Compound & Case & Method & Remark & Result \\
\hline
Mn_3 cluster on the clean InP(110) surface & most stable 3D or vertical isomer & r²SCAN+rVV10 & an atom lies within the surface & shortest Mn-Mn internuclear distance in the cluster 2.87 angstrom; distance to the nearest surface P atom 2.37 angstrom; Q_Bader of the cluster 2.53 e; cluster net spin magnetic moment from Hirshfeld analysis 4.0 μ_B; cluster–substrate binding energy excluding the relaxation of the detached cluster (positive = bound) 6.97 eV \\
Mn cluster with 3 atoms on Ti(0001) & minimum-energy surface-parallel geometry & DFT-PBEsol & the program warned about an electronic state; the slab's magnetism may be an artefact; its magnetic state differs between methods & shortest Mn-Mn internuclear distance in the cluster 2.54 angstrom; distance to the nearest surface Ti atom 2.36 angstrom; cluster net spin magnetic moment from Hirshfeld analysis 8.3 μ_B; cluster–substrate binding energy excluding the relaxation of the detached cluster (positive = bound) 9.22 eV \\
a 4-atom Mn cluster on θ-TaN(0001), with a full layer of NH in the places of the next N & lowest heaped or upright form & DFT-PBEsol & an idealized termination & shortest Mn-Mn internuclear distance in the cluster 2.28 angstrom; distance to the nearest surface N atom 1.94 angstrom; Q_Bader of the cluster 1.54 e; cluster net spin magnetic moment from Hirshfeld analysis 0.4 μ_B; cluster–substrate binding energy excluding the relaxation of the detached cluster (positive = bound) 6.95 eV \\
a 2-atom Mn cluster on Rh(111) & lowest flat-lying form & DFT-PBEsol & - & shortest Mn-Mn internuclear distance in the cluster 2.75 angstrom; distance to the nearest surface Rh atom 2.44 angstrom; Q_Bader of the cluster 1.07 e; cluster net spin magnetic moment from Hirshfeld analysis 0.0 μ_B; cluster–substrate binding energy excluding the relaxation of the detached cluster (positive = bound) 7.13 eV \\